DFT results

We ran r2SCAN meta-GGA on Sr<sub>2</sub>AgIn in Fm-3m and found that its minimum strontium–silver bond distance d<sub>min</sub> is 3.46 Å and its minimum strontium–indium bond distance d<sub>min</sub> is 3.46 Å.